Simulation summary

- K$_2$S (potassium sulfide) in #225: mBJ (remark: doubtful) hole mass (harmonic mean over directions) 5.385 m_e